[GFN1-xTB (tight binding)] Ge5C7 [P3m1]: mean atomic volume = 11.6 Å3/atom